Relaxed structures from a DFT study of Hf on Ge's site at the 90° Shockley partial in Ge (Fd-3m)

They can include metastable forms and reference structures, such as a clean host or a free molecule. Learned potentials proposed many of the starting structures, and made any amorphous part.

The defect in the dipole's cell (Ge575Hf, charge +2), relaxed in r2SCAN:
576
Lattice="19.6782 -19.7375 0.0104 21.9969 19.7375 -0.0297 0 0 16.0607" pbc="T T T"
Ge 20.498 -16.855 0.031
Ge 22.783 -16.023 0.024
Ge 15.72 -13.565 0.024
Ge 22.683 -13.563 0.014
Ge 18.042 -12.741 0.022
Ge 24.964 -12.706 0.006
Ge 11.008 -10.297 0.027
Ge 18.011 -10.269 0.013
Ge 24.927 -10.265 -0.002
Ge 20.334 -9.452 0.006
Ge 20.367 -6.985 0.004
Ge 15.727 -6.158 0.003
Ge 8.615 -6.145 0.016
Ge 36.309 -3.773 0.023
Ge 8.531 -3.668 0.007
Ge 15.832 -3.687 0.002
Ge 22.804 -3.698 -0.008
Ge 3.832 -2.879 0.034
Ge 18.203 -2.878 -0.004
Ge 38.26 -0.457 0.03
Ge 18.525 -0.423 0.004
Ge 35.493 2.82 0.03
Ge 7.673 2.918 0.001
Ge 21.158 2.872 -0.007
Ge 14.361 3.02 0.013
Ge 30.633 3.591 0.021
Ge 23.505 3.698 -0.012
Ge 37.808 3.701 0.011
Ge 16.663 3.765 -0.003
Ge 30.652 6.09 0.014
Ge 16.724 6.204 0.001
Ge 23.616 6.163 -0.007
Ge 33 6.934 0.008
Ge 19.029 7.006 -0.006
Ge 25.958 6.97 -0.005
Ge 25.988 9.442 -0.002
Ge 19.049 9.458 0.001
Ge 14.455 10.256 0.017
Ge 21.355 10.279 -0.005
Ge 28.32 10.258 0.011
Ge 14.421 12.692 0.034
Ge 21.318 12.741 0
Ge 28.293 12.738 0.002
Ge 16.706 13.52 -0.001
Ge 23.625 13.561 -0.002
Ge 23.523 16.025 0.004
Ge 18.892 16.822 0.012
Ge 3.497 -0.414 0.099
Ge 1.134 0.415 0.056
Ge 7.952 0.449 0.082
Ge 35.917 0.359 0.068
Ge 13.927 0.642 0.273
Hf 33.105 -0.837 0.462
Ge 11.606 0.649 1.308
Ge 11.043 3.002 1.843
Ge 12.197 -6.083 1.949
Ge 12.233 -3.578 1.88
Ge 28.953 -0.47 1.907
Ge 24.356 0.401 1.914
Ge 8.719 7.072 1.936
Ge 17.037 -16.843 2.041
Ge 19.337 -16.014 2.038
Ge 19.228 -13.552 2.027
Ge 26.123 -13.521 1.999
Ge 14.505 -12.789 2.033
Ge 21.532 -12.732 2.019
Ge 14.499 -10.293 2.018
Ge 21.494 -10.271 2.012
Ge 28.377 -10.24 1.974
Ge 16.836 -9.46 2.023
Ge 30.697 -9.481 1.992
Ge 9.839 -9.437 2.033
Ge 23.798 -9.441 2.007
Ge 30.682 -7.056 1.991
Ge 16.871 -6.979 2.022
Ge 23.826 -6.986 2.002
Ge 9.844 -6.927 2.02
Ge 19.215 -6.168 2.012
Ge 26.136 -6.174 1.987
Ge 32.958 -6.193 2.045
Ge 5.035 -3.689 2.046
Ge 19.327 -3.698 2.015
Ge 26.234 -3.717 1.986
Ge 21.675 -2.873 1.997
Ge 28.546 -2.915 2.01
Ge 35.211 -2.92 2.036
Ge 14.676 -2.816 1.987
Ge 21.979 -0.417 1.977
Ge 17.491 0.423 2.033
Ge 39.369 0.428 2.02
Ge 4.264 2.89 2.025
Ge 17.721 2.882 2.009
Ge 24.671 2.858 1.978
Ge 34.172 3.523 2.03
Ge 27.067 3.635 1.968
Ge 20.043 3.704 2.001
Ge 6.512 3.771 1.986
Ge 13.274 3.897 1.994
Ge 34.168 6.049 2.014
Ge 27.136 6.12 1.988
Ge 20.15 6.165 2.002
Ge 13.299 6.304 2.005
Ge 29.495 6.919 2.034
Ge 15.609 7.035 2.008
Ge 22.47 6.991 1.998
Ge 29.51 9.425 2.016
Ge 15.609 9.466 2.018
Ge 22.505 9.456 2.004
Ge 17.904 10.281 2.007
Ge 24.826 10.277 2.003
Ge 17.863 12.73 2.011
Ge 24.799 12.747 2.009
Ge 20.155 13.553 2.01
Ge 27.119 13.578 2.01
Ge 20.053 16.008 2.018
Ge 22.335 16.848 2.01
Ge 22.016 19.313 2.02
Ge 32.898 -3.728 2.068
Ge 7.358 -2.828 2.051
Ge 15.177 -0.384 2.084
Ge 4.672 0.436 2.104
Ge 31.751 2.671 2.05
Ge 7.084 -0.356 2.207
Ge 34.89 -0.444 2.265
Ge 31.355 0.174 2.272
Ge 11.74 -0.356 3.61
Ge 11.129 -2.765 3.914
Ge 25.397 -0.428 3.946
Ge 27.732 0.35 3.868
Ge 9.89 3.854 3.865
Ge 9.872 6.279 3.921
Ge 20.507 -16.846 4.048
Ge 22.791 -16.01 4.042
Ge 15.742 -13.553 4.037
Ge 22.686 -13.555 4.028
Ge 18.058 -12.732 4.035
Ge 24.976 -12.728 4.017
Ge 11.005 -10.306 4.035
Ge 18.022 -10.267 4.026
Ge 24.934 -10.28 4.01
Ge 20.342 -9.452 4.019
Ge 27.229 -9.465 3.989
Ge 13.331 -9.429 4.016
Ge 20.374 -6.988 4.015
Ge 27.23 -7.035 3.995
Ge 13.348 -6.924 3.991
Ge 29.541 -6.302 3.997
Ge 22.693 -6.162 4.007
Ge 8.683 -6.056 4.037
Ge 15.709 -6.13 4.027
Ge 29.573 -3.897 3.998
Ge 22.803 -3.702 4
Ge 15.787 -3.648 4.033
Ge 8.67 -3.534 4.032
Ge 3.805 -2.885 4.044
Ge 18.18 -2.863 4.022
Ge 25.125 -2.882 3.987
Ge 1.145 0.425 4.041
Ge 20.876 0.414 4.017
Ge 28.187 2.788 4.003
Ge 14.295 2.909 3.978
Ge 21.172 2.872 4.003
Ge 35.527 2.88 4.033
Ge 7.622 3.019 4.02
Ge 16.607 3.711 4.011
Ge 23.521 3.694 3.985
Ge 37.842 3.723 4.018
Ge 16.701 6.167 4.013
Ge 23.628 6.165 3.998
Ge 32.998 6.921 4.02
Ge 19.01 6.984 4.007
Ge 25.972 6.975 3.99
Ge 12.162 7.074 4.009
Ge 19.039 9.44 4.01
Ge 12.151 9.495 4.01
Ge 26.007 9.457 4.003
Ge 14.456 10.277 4.016
Ge 21.344 10.268 4.012
Ge 28.343 10.293 4.013
Ge 14.429 12.715 4.03
Ge 21.309 12.729 4.017
Ge 28.34 12.791 4.011
Ge 16.717 13.532 4.025
Ge 23.613 13.553 4.014
Ge 23.505 16.015 4.017
Ge 18.903 16.842 4.029
Ge 36.319 -3.759 4.056
Ge 3.473 -0.419 4.053
Ge 18.504 -0.408 4.078
Ge 38.358 -0.424 4.064
Ge 14.034 0.446 4.063
Ge 36.061 0.458 4.136
Ge 30.637 3.522 4.087
Ge 30.656 6.044 4.057
Ge 31.795 -2.978 4.161
Ge 8.045 0.63 4.309
Ge 31.262 -0.617 4.673
Ge 10.358 0.638 5.346
Ge 28.946 -0.634 5.724
Ge 10.924 2.981 5.873
Ge 19.226 -13.554 6.047
Ge 26.12 -13.508 6.04
Ge 14.552 -12.734 6.042
Ge 21.531 -12.736 6.039
Ge 14.523 -10.257 6.023
Ge 21.49 -10.275 6.03
Ge 28.382 -10.255 5.993
Ge 23.794 -9.453 6.017
Ge 30.684 -9.459 6.026
Ge 9.837 -9.446 6.041
Ge 16.855 -9.443 6.031
Ge 16.886 -6.972 6.024
Ge 23.814 -7.002 6.016
Ge 30.679 -7.036 6.027
Ge 9.843 -6.939 6.04
Ge 19.226 -6.164 6.02
Ge 26.12 -6.199 6.002
Ge 12.189 -6.091 6.014
Ge 26.189 -3.76 5.999
Ge 5.017 -3.706 6.041
Ge 19.34 -3.7 6.017
Ge 12.219 -3.588 5.988
Ge 28.492 -3.01 5.979
Ge 21.687 -2.872 6.008
Ge 35.175 -2.915 6.05
Ge 7.32 -2.82 6.029
Ge 21.998 -0.418 6.011
Ge 24.337 0.417 5.973
Ge 4.267 2.902 6.041
Ge 17.708 2.873 6.019
Ge 24.647 2.872 6
Ge 13.234 3.743 5.994
Ge 20.039 3.696 6.007
Ge 27.021 3.674 5.985
Ge 6.521 3.792 6.049
Ge 27.118 6.147 6.005
Ge 13.268 6.19 6
Ge 20.148 6.161 6.013
Ge 34.229 6.152 6.03
Ge 29.473 6.945 6.029
Ge 8.732 7.047 5.955
Ge 15.572 7 6.014
Ge 22.472 6.981 6.007
Ge 15.588 9.448 6.022
Ge 22.504 9.447 6.015
Ge 29.502 9.44 6.021
Ge 17.896 10.251 6.016
Ge 24.826 10.263 6.012
Ge 17.869 12.699 6.02
Ge 24.793 12.734 6.017
Ge 20.155 13.55 6.026
Ge 27.11 13.564 6.016
Ge 20.06 16.01 6.035
Ge 22.346 16.849 6.032
Ge 17.034 -16.847 6.068
Ge 19.335 -16.017 6.06
Ge 32.979 -6.256 6.067
Ge 32.952 -3.835 6.115
Ge 14.63 -2.816 6.065
Ge 6.8 -0.382 6.14
Ge 34.939 -0.443 6.07
Ge 4.495 0.432 6.09
Ge 17.321 0.427 6.087
Ge 39.451 0.435 6.06
Ge 31.999 2.793 6.11
Ge 34.317 3.678 6.058
Ge 22.099 19.324 6.053
Ge 14.895 -0.347 6.2
Ge 32.638 0.385 6.41
Ge 10.225 -0.391 7.626
Ge 27.929 0.347 7.805
Ge 10.853 -2.803 7.921
Ge 25.513 -0.429 7.931
Ge 9.89 3.839 7.913
Ge 22.692 -13.553 8.047
Ge 24.973 -12.692 8.039
Ge 18.016 -10.264 8.045
Ge 24.943 -10.246 8.029
Ge 13.34 -9.452 8.031
Ge 20.337 -9.448 8.037
Ge 27.246 -9.432 8
Ge 13.373 -6.963 8.005
Ge 20.368 -6.982 8.034
Ge 27.264 -6.99 8.01
Ge 15.726 -6.157 8.033
Ge 22.692 -6.161 8.023
Ge 29.573 -6.191 8.028
Ge 8.613 -6.144 8.045
Ge 36.324 -3.793 8.029
Ge 8.529 -3.667 8.037
Ge 15.83 -3.687 8.032
Ge 22.803 -3.696 8.021
Ge 29.606 -3.744 8.03
Ge 18.201 -2.877 8.024
Ge 25.135 -2.876 8.003
Ge 18.526 -0.423 8.029
Ge 38.347 -0.432 8.05
Ge 20.862 0.417 8
Ge 28.207 2.812 7.962
Ge 7.672 2.918 8.032
Ge 21.157 2.872 8.018
Ge 14.361 3.018 8.041
Ge 30.62 3.587 8.033
Ge 23.504 3.698 8.008
Ge 16.663 3.765 8.022
Ge 30.649 6.09 8.03
Ge 16.724 6.204 8.02
Ge 23.615 6.162 8.018
Ge 9.863 6.262 7.963
Ge 32.995 6.94 8.03
Ge 12.164 7.035 8.002
Ge 19.03 7.006 8.022
Ge 25.956 6.969 8.015
Ge 25.987 9.441 8.023
Ge 12.157 9.456 8.004
Ge 19.05 9.458 8.028
Ge 14.459 10.252 8.038
Ge 21.356 10.277 8.025
Ge 28.317 10.26 8.029
Ge 21.32 12.738 8.033
Ge 28.291 12.74 8.026
Ge 16.721 13.508 8.022
Ge 23.626 13.559 8.031
Ge 23.524 16.022 8.039
Ge 18.899 16.834 8.039
Ge 20.509 -16.849 8.072
Ge 22.792 -16.015 8.06
Ge 15.731 -13.558 8.057
Ge 18.05 -12.733 8.055
Ge 11.005 -10.293 8.054
Ge 3.833 -2.88 8.069
Ge 1.161 0.421 8.127
Ge 7.947 0.448 8.115
Ge 36.041 0.383 8.055
Ge 35.524 2.824 8.069
Ge 37.827 3.711 8.053
Ge 14.432 12.686 8.064
Ge 31.916 -2.982 8.158
Ge 3.513 -0.413 8.15
Ge 13.928 0.64 8.302
Ge 32.484 -0.641 8.689
Ge 11.606 0.647 9.336
Ge 12.234 -3.576 9.91
Ge 34.755 -0.636 9.851
Ge 28.773 -0.446 9.94
Ge 24.332 0.407 9.943
Ge 11.044 2.999 9.872
Ge 26.121 -13.526 10.031
Ge 14.495 -10.295 10.048
Ge 21.494 -10.272 10.042
Ge 28.372 -10.251 10.004
Ge 30.687 -9.501 10.019
Ge 23.798 -9.44 10.037
Ge 30.675 -7.082 10.018
Ge 23.825 -6.985 10.031
Ge 9.844 -6.924 10.049
Ge 19.211 -6.169 10.042
Ge 26.135 -6.17 10.017
Ge 12.196 -6.081 9.978
Ge 19.321 -3.699 10.043
Ge 26.228 -3.714 10.016
Ge 21.666 -2.874 10.023
Ge 28.54 -2.911 10.043
Ge 14.677 -2.814 10.017
Ge 21.964 -0.416 10.005
Ge 17.722 2.885 10.037
Ge 24.656 2.862 10.006
Ge 27.047 3.647 9.994
Ge 20.044 3.704 10.03
Ge 6.512 3.767 10.019
Ge 13.275 3.893 10.022
Ge 27.128 6.131 10.015
Ge 34.153 6.055 10.036
Ge 20.15 6.165 10.032
Ge 13.301 6.299 10.032
Ge 29.482 6.942 10.044
Ge 15.613 7.024 10.031
Ge 22.471 6.989 10.028
Ge 8.716 7.063 9.966
Ge 15.616 9.45 10.036
Ge 29.504 9.439 10.035
Ge 22.504 9.454 10.035
Ge 17.906 10.277 10.037
Ge 24.826 10.273 10.032
Ge 17.865 12.726 10.043
Ge 24.799 12.743 10.04
Ge 20.155 13.553 10.041
Ge 27.12 13.574 10.04
Ge 20.046 16.009 10.048
Ge 22.33 16.845 10.046
Ge 17.038 -16.855 10.081
Ge 19.335 -16.017 10.075
Ge 19.225 -13.556 10.06
Ge 14.497 -12.794 10.061
Ge 21.53 -12.733 10.051
Ge 16.833 -9.463 10.053
Ge 9.837 -9.432 10.06
Ge 16.868 -6.981 10.053
Ge 32.965 -6.293 10.106
Ge 5.036 -3.693 10.079
Ge 35.212 -3.025 10.056
Ge 7.358 -2.83 10.084
Ge 15.181 -0.382 10.113
Ge 17.496 0.425 10.061
Ge 39.347 0.414 10.09
Ge 31.696 2.77 10.111
Ge 4.266 2.887 10.061
Ge 34.161 3.531 10.051
Ge 22.005 19.31 10.078
Ge 32.947 -3.871 10.162
Ge 7.088 -0.358 10.245
Ge 4.678 0.434 10.152
Ge 31.059 0.364 10.366
Ge 11.743 -0.357 11.64
Ge 11.13 -2.765 11.945
Ge 27.65 0.38 11.934
Ge 9.891 3.848 11.895
Ge 9.87 6.271 11.949
Ge 24.972 -12.732 12.048
Ge 24.929 -10.285 12.04
Ge 20.331 -9.463 12.048
Ge 27.224 -9.471 12.018
Ge 13.33 -9.426 12.045
Ge 20.365 -6.997 12.044
Ge 27.223 -7.041 12.022
Ge 13.348 -6.922 12.021
Ge 29.535 -6.313 12.019
Ge 22.683 -6.168 12.035
Ge 29.564 -3.905 12.025
Ge 22.787 -3.707 12.027
Ge 25.103 -2.884 12.011
Ge 25.339 -0.424 11.991
Ge 38.131 -0.445 12.042
Ge 35.694 0.343 11.985
Ge 28.148 2.817 12.041
Ge 35.463 2.826 12.046
Ge 14.297 2.909 12.009
Ge 21.17 2.873 12.035
Ge 16.609 3.711 12.042
Ge 23.518 3.695 12.021
Ge 37.794 3.678 12.043
Ge 16.702 6.167 12.044
Ge 23.627 6.165 12.031
Ge 32.991 6.931 12.048
Ge 19.011 6.984 12.039
Ge 25.971 6.976 12.026
Ge 12.161 7.061 12.037
Ge 19.038 9.44 12.044
Ge 12.149 9.478 12.036
Ge 26.006 9.458 12.035
Ge 14.469 10.217 12.049
Ge 21.344 10.267 12.043
Ge 28.343 10.293 12.044
Ge 21.307 12.728 12.049
Ge 28.341 12.79 12.042
Ge 23.612 13.55 12.046
Ge 23.502 16.011 12.049
Ge 20.504 -16.852 12.083
Ge 22.788 -16.015 12.075
Ge 15.713 -13.586 12.064
Ge 22.682 -13.56 12.059
Ge 18.035 -12.755 12.063
Ge 11.004 -10.298 12.064
Ge 18.01 -10.284 12.055
Ge 8.684 -6.058 12.069
Ge 15.709 -6.129 12.058
Ge 36.316 -3.776 12.092
Ge 15.787 -3.646 12.064
Ge 8.672 -3.536 12.063
Ge 3.803 -2.89 12.077
Ge 18.18 -2.862 12.053
Ge 3.464 -0.425 12.094
Ge 18.504 -0.406 12.111
Ge 1.129 0.418 12.09
Ge 14.038 0.446 12.093
Ge 20.877 0.415 12.054
Ge 7.624 3.014 12.051
Ge 30.571 3.629 12.111
Ge 30.628 6.116 12.081
Ge 14.449 12.633 12.066
Ge 16.712 13.515 12.062
Ge 18.886 16.843 12.057
Ge 31.802 -3.017 12.182
Ge 8.054 0.627 12.341
Ge 31.205 -0.654 12.627
Ge 10.364 0.637 13.378
Ge 28.908 -0.661 13.73
Ge 10.926 2.98 13.904
Ge 28.372 -10.271 14.02
Ge 23.782 -9.465 14.046
Ge 30.675 -9.484 14.05
Ge 30.662 -7.068 14.046
Ge 23.799 -7.014 14.043
Ge 26.103 -6.214 14.027
Ge 12.19 -6.091 14.045
Ge 26.152 -3.775 14.019
Ge 19.338 -3.702 14.049
Ge 12.221 -3.587 14.019
Ge 28.451 -3.039 13.992
Ge 21.684 -2.874 14.042
Ge 24.33 0.418 14.034
Ge 39.296 0.402 14.05
Ge 24.641 2.874 14.04
Ge 13.236 3.742 14.026
Ge 20.04 3.696 14.041
Ge 27.012 3.681 14.04
Ge 13.268 6.188 14.033
Ge 20.148 6.161 14.046
Ge 27.115 6.153 14.045
Ge 8.727 7.036 13.982
Ge 22.472 6.98 14.041
Ge 22.504 9.447 14.047
Ge 24.826 10.262 14.046
Ge 24.794 12.732 14.049
Ge 27.112 13.559 14.049
Ge 17.001 -16.865 14.089
Ge 19.31 -16.035 14.085
Ge 19.21 -13.57 14.075
Ge 26.115 -13.516 14.069
Ge 14.543 -12.74 14.069
Ge 21.517 -12.749 14.067
Ge 14.52 -10.26 14.051
Ge 21.479 -10.287 14.059
Ge 9.838 -9.445 14.076
Ge 16.852 -9.447 14.06
Ge 16.884 -6.975 14.054
Ge 9.844 -6.94 14.072
Ge 32.973 -6.333 14.069
Ge 19.224 -6.167 14.051
Ge 32.921 -3.929 14.137
Ge 5.019 -3.711 14.071
Ge 35.132 -2.956 14.093
Ge 7.322 -2.823 14.06
Ge 14.632 -2.814 14.097
Ge 34.739 -0.479 14.118
Ge 21.993 -0.419 14.055
Ge 4.503 0.429 14.117
Ge 17.322 0.429 14.121
Ge 4.267 2.898 14.07
Ge 17.708 2.875 14.053
Ge 31.934 2.897 14.076
Ge 34.289 3.675 14.071
Ge 6.52 3.787 14.078
Ge 34.22 6.15 14.058
Ge 15.576 6.989 14.054
Ge 29.467 6.963 14.079
Ge 15.592 9.432 14.068
Ge 29.499 9.451 14.061
Ge 17.894 10.252 14.054
Ge 17.862 12.701 14.061
Ge 20.148 13.552 14.056
Ge 20.052 16.014 14.06
Ge 22.337 16.849 14.06
Ge 22.003 19.316 14.063
Ge 6.806 -0.385 14.17
Ge 14.896 -0.346 14.232
Ge 32.303 0.49 14.43
Ge 10.229 -0.391 15.657
Ge 27.994 0.324 15.863
Ge 9.892 3.84 15.944
Ge 27.227 -9.46 16.028
Ge 13.375 -6.964 16.036
Ge 27.23 -7.028 16.036
Ge 29.534 -6.262 16.049
Ge 29.503 -3.843 16.044
Ge 31.733 -2.991 16.037
Ge 25.136 -2.877 16.036
Ge 10.854 -2.803 15.953
Ge 25.552 -0.432 15.972
Ge 20.86 0.417 16.04
Ge 28.227 2.801 15.996
Ge 9.863 6.263 15.994
Ge 12.164 7.036 16.035
Ge 12.154 9.459 16.036
Ge 13.342 -9.453 16.062
Ge 22.691 -6.164 16.054
